Within r2SCAN+D4, Ag2ZrCl6 (space group P-31m) is found to have a magnetic moment per atom of 0.0 μB per atom.
CaY2O4 (space group Fd-3m) was studied in DFT (r2SCAN), where its magnetic moment per atom equals 0.0 μB per atom.
Within DFT (r2SCAN), Er7Ni2Te2 (space group Imm2) (remark: 4f moments left out) is found to have a magnetic moment per atom of 0.0 μB per atom.
Within DFT (r2SCAN), RbTlTi2O5 (space group Cm) is found to have a magnetic moment per atom of 0.0 μB per atom.
Within DFT (r2SCAN), HfPdAs (space group P-62m) is found to have a magnetic moment per atom of 0.0 μB per atom.
Within DFT (r2SCAN), Ca3Zr2TiO9 (space group Pnma) is found to have a magnetic moment per atom of 0.0 μB per atom.
Pb3Br2Cl4 (space group P212121) was studied in r2SCAN+rVV10, where its magnetic moment per atom equals 0.0 μB per atom.
Li2PdBi (space group F-43m) was studied in DFT (r2SCAN), where its magnetic moment per atom equals 0.0 μB per atom.
Within r2SCAN+rVV10, Au4Zn3Bi2 (space group I4/mmm) is found to have a magnetic moment per atom of 0.0 μB per atom.
Within r2SCAN+rVV10, Ba3Zr2Se3S4 (space group I4/mmm) is found to have a magnetic moment per atom of 0.0 μB per atom.
CsCu2S2 (space group Imm2) was studied in r2SCAN+rVV10, where its magnetic moment per atom equals 0.0 μB per atom.
BaP3 (space group P21/c) was studied in r2SCAN+rVV10, where its magnetic moment per atom equals 0.0 μB per atom.
AsNS2F6 (space group C2/m) was studied in optB86b-vdW, where its magnetic moment per atom equals 0.0 μB per atom.
Within r2SCAN+rVV10, PbGeTe2 (space group R3m) is found to have a magnetic moment per atom of 0.0 μB per atom.
Within r2SCAN+rVV10, K2PdTe2 (space group Immm) is found to have a magnetic moment per atom of 0.0 μB per atom.
ScBe (space group Pm-3m) was studied in DFT (r2SCAN), where its magnetic moment per atom equals 0.0 μB per atom.